Computed values

Calculations on an H atom (neighbours Zn at 1.73 Å (which has 4 O), Zn at 1.79 Å (4 O); nearest O at 2.27 and 2.48 Å) with the most spin in its sphere at interstitial H (charge 0; as H on metal; nearest metals Zn at 1.7 Å, Zn at 1.8 Å, Zn at 2.4 Å, Zn at 2.7 Å and Zn at 3.4 Å) in amorphous Ga-Zn oxide (Ga:Zn = 1:5) with r2SCAN meta-GGA (remark: a learned potential made the glass; the structure isn't a minimum in HSE06; this form is never the stable one in HSE06) yield a Fermi contact term of the ¹H hyperfine interaction of 616 MHz, a smallest-magnitude eigenvalue of the ¹H hyperfine matrix of 614 MHz, a ¹H A-tensor principal value (middle by absolute value) of 616 MHz and a principal value of A(¹H) with the largest magnitude of 617 MHz.

Calculations on an H atom (neighbours Ga at 1.63 Å (which has 3 O), In at 1.89 Å (4 O); nearest O at 2.72 and 2.76 Å) at an O vacancy holding one H (charge 0; as H on metal; the missing O was bonded to 2 In and 1 Ga; nearest metals Ga at 1.7 Å, In at 1.9 Å, Ga at 3.3 Å, In at 3.4 Å and Zn at 3.7 Å) in low-density non-crystalline InGaZnO₄ (mass density 4.75 g/cm³) with HSE06 on r²SCAN geometries (remark: not checked against measurements; a learned potential made the glass; this form is never the stable one in HSE06) yield a Fermi contact term of the ¹H hyperfine interaction of 6.8 MHz, a smallest-magnitude eigenvalue of the ¹H hyperfine matrix of 5.8 MHz, a ¹H A-tensor principal value (middle by absolute value) of 6.3 MHz and a principal value of A(¹H) with the largest magnitude of 8.2 MHz.

With HSE06 on r²SCAN geometries, we obtain for an H atom (neighbours Ga at 1.73 Å (which has 3 O), Zn at 1.84 Å (3 O); nearest O at 2.63 and 2.65 Å) at an O vacancy holding one H (charge 0; as H on metal; the missing O was bonded to 2 Ga and 2 Zn; nearest metals Ga at 1.6 Å, Ga at 1.7 Å, Zn at 2.1 Å, Zn at 2.4 Å and Zn at 2.9 Å) in amorphous Ga-Zn oxide (Ga:Zn = 1:1) (remark: not checked against measurements; a learned potential made the glass; this form is never the stable one in HSE06) a Fermi contact term of the ¹H hyperfine interaction of 253 MHz, a smallest-magnitude eigenvalue of the ¹H hyperfine matrix of 250 MHz, a ¹H A-tensor principal value (middle by absolute value) of 253 MHz and a principal value of A(¹H) with the largest magnitude of 257 MHz.

Calculations on an H atom (neighbours Zn at 1.61 Å (which has 3 O), Zn at 1.75 Å (4 O); nearest O at 2.53 and 2.53 Å) at an O vacancy holding one H (charge 0; as H on metal; the missing O was bonded to 1 Ga and 2 Zn; nearest metals Zn at 1.4 Å, Zn at 2.0 Å, Ga at 2.6 Å, Ga at 3.2 Å and Zn at 3.5 Å) in amorphous gallium zinc oxide with an atomic Ga:Zn ratio of 1:2 with r2SCAN meta-GGA (remark: not checked against measurements; a learned potential made the glass; this form is never the stable one in HSE06) yield a Fermi contact term of the ¹H hyperfine interaction of 11.5 MHz, a smallest-magnitude eigenvalue of the ¹H hyperfine matrix of 10.3 MHz, a ¹H A-tensor principal value (middle by absolute value) of 10.8 MHz and a principal value of A(¹H) with the largest magnitude of 13.5 MHz.

Calculations on an H atom (no metal; nearest O at 2.38 and 2.60 Å) with the most spin in its sphere at interstitial H (charge 0; as unbonded H; nearest metals Ga at 2.6 Å, Ga at 2.9 Å, Ga at 2.9 Å, Ga at 2.9 Å and Ga at 3.0 Å) in Ga₂O₃ in the amorphous state with LAK on r²SCAN geometries (remark: a learned potential made the glass; the structure isn't a minimum in HSE06; this form is never the stable one in HSE06) yield a Fermi contact term of the ¹H hyperfine interaction of 1373 MHz, a smallest-magnitude eigenvalue of the ¹H hyperfine matrix of 1370 MHz, a ¹H A-tensor principal value (middle by absolute value) of 1373 MHz and a principal value of A(¹H) with the largest magnitude of 1377 MHz.

With HSE06 on r²SCAN geometries, we obtain for an H atom (neighbours Zn at 1.76 Å (which has 4 O), Zn at 1.77 Å (5 O); nearest O at 2.29 and 2.39 Å) with the most spin in its sphere at an O vacancy holding two H (charge +1; as two H on metals; the missing O was bonded to 2 In and 2 Zn; nearest metals Zn at 1.9 Å, In at 2.1 Å, In at 2.3 Å, Zn at 3.0 Å and Zn at 3.4 Å) in amorphous indium zinc oxide with an atomic In:Zn ratio of 1:2 (remark: a learned potential made the glass; this form is never the stable one in HSE06) a Fermi contact term of the ¹H hyperfine interaction of 881 MHz, a smallest-magnitude eigenvalue of the ¹H hyperfine matrix of 878 MHz, a ¹H A-tensor principal value (middle by absolute value) of 881 MHz and a principal value of A(¹H) with the largest magnitude of 883 MHz.

With r2SCAN meta-GGA, we obtain for an H atom (neighbours Zn at 1.74 Å (which has 4 O), In at 2.08 Å (5 O), In at 2.09 Å (5 O); nearest O at 2.58 and 2.72 Å) at an O vacancy holding one H (charge 0; as H on metal; the missing O was bonded to 3 In and 1 Zn; nearest metals Zn at 1.6 Å, In at 2.1 Å, In at 2.2 Å, In at 3.6 Å and In at 3.6 Å) in amorphous In-Ga-Zn-O (In:Ga:Zn = 4:1:1) (remark: not checked against measurements; a learned potential made the glass; this form is never the stable one in HSE06) a Fermi contact term of the ¹H hyperfine interaction of 8.7 MHz, a smallest-magnitude eigenvalue of the ¹H hyperfine matrix of 8.0 MHz, a ¹H A-tensor principal value (middle by absolute value) of 8.2 MHz and a principal value of A(¹H) with the largest magnitude of 10.0 MHz.

Calculations on an H atom (neighbours Zn at 1.74 Å (which has 4 O), Zn at 2.23 Å (4 O); nearest O at 2.25 and 2.30 Å) with the most spin in its sphere at interstitial H (charge 0; as H on metal; nearest metals Zn at 1.7 Å, Zn at 2.2 Å, Zn at 2.6 Å, In at 2.6 Å and Zn at 2.6 Å) in amorphous indium zinc oxide with an atomic In:Zn ratio of 1:5 with r2SCAN meta-GGA (remark: a learned potential made the glass; this form is never the stable one in HSE06) yield a Fermi contact term of the ¹H hyperfine interaction of 908 MHz, a smallest-magnitude eigenvalue of the ¹H hyperfine matrix of 906 MHz, a ¹H A-tensor principal value (middle by absolute value) of 908 MHz and a principal value of A(¹H) with the largest magnitude of 909 MHz.

Calculations on an H atom (neighbours In at 1.85 Å (which has 4 O), In at 1.94 Å (4 O); nearest O at 2.70 and 2.71 Å) at an O vacancy holding one H (charge 0; as H on metal; the missing O was bonded to 3 In; nearest metals In at 1.9 Å, In at 2.1 Å, Ga at 3.2 Å, In at 3.3 Å and In at 3.5 Å) in amorphous indium gallium oxide with an atomic In:Ga ratio of 1:1 with r2SCAN meta-GGA (remark: not checked against measurements; a learned potential made the glass; it may ionize in a larger cell; this form is never the stable one in HSE06) yield a Fermi contact term of the ¹H hyperfine interaction of 7.7 MHz, a smallest-magnitude eigenvalue of the ¹H hyperfine matrix of 6.8 MHz, a ¹H A-tensor principal value (middle by absolute value) of 7.1 MHz and a principal value of A(¹H) with the largest magnitude of 9.1 MHz.

Calculations on an H atom (neighbours Zn at 1.77 Å (which has 4 O); nearest O at 2.46 and 2.54 Å) with the most spin in its sphere at interstitial H (charge 0; as H on metal; nearest metals Zn at 1.8 Å, Ga at 2.4 Å, Ga at 2.6 Å, Ga at 3.1 Å and Ga at 3.3 Å) in amorphous In-Ga-Zn-O (In:Ga:Zn = 1:3:2) with HSE06 on r²SCAN geometries (remark: a learned potential made the glass; this form is never the stable one in HSE06) yield a Fermi contact term of the ¹H hyperfine interaction of 1147 MHz, a smallest-magnitude eigenvalue of the ¹H hyperfine matrix of 1143 MHz, a ¹H A-tensor principal value (middle by absolute value) of 1147 MHz and a principal value of A(¹H) with the largest magnitude of 1150 MHz.

With HSE06 on r²SCAN geometries, we obtain for an H atom (neighbours In at 2.05 Å (which has 6 O), In at 2.19 Å (5 O); nearest O at 1.81 and 2.40 Å) at an O vacancy holding two H (charge +1; as two H on metals; the missing O was bonded to 1 In and 2 Ga; nearest metals Ga at 1.8 Å, In at 2.4 Å, In at 3.1 Å, Ga at 3.3 Å and Ga at 3.4 Å) in amorphous indium gallium oxide with an atomic In:Ga ratio of 1:2 (remark: a learned potential made the glass; this form is never the stable one in HSE06) a Fermi contact term of the ¹H hyperfine interaction of 757 MHz, a smallest-magnitude eigenvalue of the ¹H hyperfine matrix of 752 MHz, a ¹H A-tensor principal value (middle by absolute value) of 757 MHz and a principal value of A(¹H) with the largest magnitude of 762 MHz.

With HSE06 on r²SCAN geometries, we obtain for an H atom (neighbours Zn at 1.63 Å (which has 3 O), Zn at 1.76 Å (4 O); nearest O at 2.37 and 2.42 Å) at interstitial H (charge 0; as H on metal; nearest metals Zn at 1.6 Å, Zn at 1.8 Å, Zn at 2.4 Å, Zn at 3.2 Å and Zn at 3.3 Å) in amorphous In-Ga-Zn oxide (In:Ga:Zn = 5:1:6) (remark: a learned potential made the glass; the structure isn't a minimum in HSE06; this form is never the stable one in HSE06) a Fermi contact term of the ¹H hyperfine interaction of 392 MHz, a smallest-magnitude eigenvalue of the ¹H hyperfine matrix of 390 MHz, a ¹H A-tensor principal value (middle by absolute value) of 391 MHz and a principal value of A(¹H) with the largest magnitude of 394 MHz.

Calculations on an H atom (neighbours Ga at 1.63 Å (which has 3 O), Ga at 1.84 Å (3 O); nearest O at 2.65 and 2.76 Å) at an O vacancy holding one H (charge 0; as H on metal; the missing O was bonded to 3 Ga; nearest metals Ga at 1.6 Å, Ga at 1.9 Å, Ga at 2.1 Å, Ga at 3.6 Å and Ga at 3.6 Å) in amorphous gallium zinc oxide with an atomic Ga:Zn ratio of 2:1 with r2SCAN meta-GGA (remark: not checked against measurements; a learned potential made the glass; this form is never the stable one in HSE06) yield a Fermi contact term of the ¹H hyperfine interaction of 126 MHz, a smallest-magnitude eigenvalue of the ¹H hyperfine matrix of 116 MHz, a ¹H A-tensor principal value (middle by absolute value) of 118 MHz and a principal value of A(¹H) with the largest magnitude of 143 MHz.

With LAK on r²SCAN geometries, we obtain for an H atom (neighbours In at 1.91 Å (which has 4 O), In at 1.93 Å (5 O); nearest O at 2.64 and 2.80 Å) at an O vacancy holding one H (charge 0; as H on metal; the missing O was bonded to 3 In and 1 Ga; nearest metals Ga at 1.8 Å, In at 2.4 Å, In at 2.5 Å, In at 2.6 Å and Ga at 3.4 Å) in amorphous In-Ga-Zn-O (In:Ga:Zn = 2:1:2) (remark: not checked against measurements; a learned potential made the glass; it may ionize in a larger cell; this form is never the stable one in HSE06) a Fermi contact term of the ¹H hyperfine interaction of 96 MHz, a smallest-magnitude eigenvalue of the ¹H hyperfine matrix of 90.0 MHz, a ¹H A-tensor principal value (middle by absolute value) of 92.0 MHz and a principal value of A(¹H) with the largest magnitude of 104 MHz.

With HSE06 on r²SCAN geometries, we obtain for an H atom (neighbours Zn at 1.68 Å (which has 4 O); nearest O at 2.27 and 2.62 Å) at interstitial H (charge 0; as H on metal; nearest metals Zn at 1.7 Å, Ga at 2.5 Å, In at 2.8 Å, Ga at 2.9 Å and In at 2.9 Å) in amorphous In-Ga-Zn-O (In:Ga:Zn = 3:2:1) (remark: a learned potential made the glass; this form is never the stable one in HSE06) a Fermi contact term of the ¹H hyperfine interaction of 894 MHz, a smallest-magnitude eigenvalue of the ¹H hyperfine matrix of 892 MHz, a ¹H A-tensor principal value (middle by absolute value) of 894 MHz and a principal value of A(¹H) with the largest magnitude of 895 MHz.

With HSE06 on r²SCAN geometries, we obtain for an H atom (no metal; nearest O at 2.27 and 2.44 Å; H at 0.748 Å) at an O vacancy holding two H (charge +1; as H2; the missing O was bonded to 1 In, 2 Ga and 1 Zn; nearest metals Ga at 2.1 Å, Ga at 2.3 Å, In at 2.4 Å, Zn at 2.8 Å and Ga at 3.4 Å) in amorphous In-Ga-Zn-O (In:Ga:Zn = 2:3:1) (remark: not checked against measurements; a learned potential made the glass; this form is never the stable one in HSE06) a Fermi contact term of the ¹H hyperfine interaction of 18.8 MHz, a smallest-magnitude eigenvalue of the ¹H hyperfine matrix of 15.9 MHz, a ¹H A-tensor principal value (middle by absolute value) of 18.2 MHz and a principal value of A(¹H) with the largest magnitude of 22.4 MHz.

With HSE06 on r²SCAN geometries, we obtain for an H atom (neighbours Zn at 1.76 Å (which has 4 O), Zn at 1.81 Å (3 O), Zn at 2.11 Å (4 O); nearest O at 2.32 and 2.52 Å) with the most spin in its sphere at interstitial H (charge 0; as H on metal; nearest metals Zn at 1.8 Å, Zn at 1.8 Å, Zn at 2.1 Å, Zn at 2.4 Å and Ga at 3.0 Å) in amorphous In-Ga-Zn-O (In:Ga:Zn = 1:3:6) (remark: a learned potential made the glass; the structure isn't a minimum in HSE06; this form is never the stable one in HSE06) a Fermi contact term of the ¹H hyperfine interaction of 715 MHz, a smallest-magnitude eigenvalue of the ¹H hyperfine matrix of 712 MHz, a ¹H A-tensor principal value (middle by absolute value) of 715 MHz and a principal value of A(¹H) with the largest magnitude of 718 MHz.

Calculations on an H atom (neighbours Ga at 1.71 Å (which has 4 O), Ga at 1.84 Å (3 O); nearest O at 2.47 and 2.60 Å) at an O vacancy holding one H (charge 0; as H on metal; the missing O was bonded to 3 Ga; nearest metals Ga at 1.7 Å, Ga at 1.9 Å, Ga at 2.1 Å, Ga at 3.4 Å and Ga at 3.5 Å) in amorphous Ga-Zn oxide (Ga:Zn = 5:1) with LAK on r²SCAN geometries (remark: not checked against measurements; a learned potential made the glass; it may ionize in a larger cell; this form is never the stable one in HSE06) yield a Fermi contact term of the ¹H hyperfine interaction of 141 MHz, a smallest-magnitude eigenvalue of the ¹H hyperfine matrix of 128 MHz, a ¹H A-tensor principal value (middle by absolute value) of 130 MHz and a principal value of A(¹H) with the largest magnitude of 164 MHz.

Calculations on an H atom (neighbours Zn at 1.61 Å (which has 3 O), Zn at 1.76 Å (4 O); nearest O at 2.67 and 2.73 Å; H at 1.84 Å) at an O vacancy holding two H (charge +1; as two H on metals; the missing O was bonded to 2 In and 2 Zn; nearest metals Zn at 1.8 Å, Zn at 2.4 Å, In at 2.5 Å, In at 2.6 Å and Zn at 2.7 Å) in amorphous indium zinc oxide with an atomic In:Zn ratio of 1:3 with HSE06 on r²SCAN geometries (remark: a learned potential made the glass; the structure isn't a minimum in HSE06; this form is never the stable one in HSE06) yield a Fermi contact term of the ¹H hyperfine interaction of 174 MHz, a smallest-magnitude eigenvalue of the ¹H hyperfine matrix of 171 MHz, a ¹H A-tensor principal value (middle by absolute value) of 171 MHz and a principal value of A(¹H) with the largest magnitude of 179 MHz.

With LAK on r²SCAN geometries, we obtain for an H atom (neighbours Zn at 1.73 Å (which has 4 O); nearest O at 2.24 and 2.44 Å) with the most spin in its sphere at interstitial H (charge 0; as H on metal; nearest metals Zn at 1.7 Å, In at 2.6 Å, In at 2.7 Å, Zn at 3.0 Å and Ga at 3.0 Å) in amorphous In-Ga-Zn-O (In:Ga:Zn = 3:1:2) (remark: a learned potential made the glass; the structure isn't a minimum in HSE06; this form is never the stable one in HSE06) a Fermi contact term of the ¹H hyperfine interaction of 1007 MHz, a smallest-magnitude eigenvalue of the ¹H hyperfine matrix of 1005 MHz, a ¹H A-tensor principal value (middle by absolute value) of 1008 MHz and a principal value of A(¹H) with the largest magnitude of 1009 MHz.

With r2SCAN meta-GGA, we obtain for an H that isn't a hydroxyl's at an O vacancy holding one H (charge 0; with one electron trapped on metals) in amorphous In-Ga-Zn oxide (In:Ga:Zn = 2:1:1) (remark: not checked against measurements; a learned potential made the glass; such forms are almost never the stable ones; some sites may ionize in a larger cell; some sites ionize in HSE06) an average isotropic ¹H hyperfine coupling constant over 4 sites of 89 MHz, a min a_iso(¹H) over 4 sites of 11 MHz, an A_iso(¹H) (maximum of 4 sites) of 238 MHz and a standard deviation (1σ) of the ¹H isotropic hyperfine coupling constant over 4 sites of 106 MHz.

Calculations on an H atom (neighbours Zn at 1.69 Å (which has 4 O), In at 2.20 Å (5 O); nearest O at 2.42 and 2.42 Å) with the most spin in its sphere at interstitial H (charge 0; as H on metal; nearest metals Zn at 1.7 Å, In at 2.2 Å, Zn at 2.6 Å, Ga at 3.0 Å and Ga at 3.2 Å) in amorphous In-Ga-Zn oxide (In:Ga:Zn = 5:1:3) with r2SCAN meta-GGA (remark: a learned potential made the glass; the structure isn't a minimum in HSE06; this form is never the stable one in HSE06) yield a Fermi contact term of the ¹H hyperfine interaction of 862 MHz, a smallest-magnitude eigenvalue of the ¹H hyperfine matrix of 859 MHz, a ¹H A-tensor principal value (middle by absolute value) of 861 MHz and a principal value of A(¹H) with the largest magnitude of 866 MHz.

With LAK on r²SCAN geometries, we obtain for an H atom (neighbours Zn at 1.69 Å (which has 4 O); nearest O at 2.30 and 2.34 Å) with the most spin in its sphere at interstitial H (charge 0; as H on metal; nearest metals Zn at 1.7 Å, Zn at 2.6 Å, Ga at 2.9 Å, Ga at 3.2 Å and Zn at 3.3 Å) in amorphous In-Ga-Zn oxide (In:Ga:Zn = 1:2:1) (remark: a learned potential made the glass; the structure isn't a minimum in HSE06; this form is never the stable one in HSE06) a Fermi contact term of the ¹H hyperfine interaction of 940 MHz, a smallest-magnitude eigenvalue of the ¹H hyperfine matrix of 935 MHz, a ¹H A-tensor principal value (middle by absolute value) of 941 MHz and a principal value of A(¹H) with the largest magnitude of 944 MHz.

Calculations on an H atom (neighbours Ga at 2.07 Å (which has 5 O), Ga at 2.07 Å (4 O); nearest O at 2.23 and 2.26 Å) with the most spin in its sphere at interstitial H (charge 0; as H on metal; nearest metals Ga at 2.1 Å, Ga at 2.1 Å, Ga at 2.6 Å, Ga at 3.0 Å and Ga at 3.1 Å) in amorphous indium gallium oxide with an atomic In:Ga ratio of 1:5 with LAK on r²SCAN geometries (remark: a learned potential made the glass; this form is never the stable one in HSE06) yield a Fermi contact term of the ¹H hyperfine interaction of 1202 MHz, a smallest-magnitude eigenvalue of the ¹H hyperfine matrix of 1196 MHz, a ¹H A-tensor principal value (middle by absolute value) of 1204 MHz and a principal value of A(¹H) with the largest magnitude of 1207 MHz.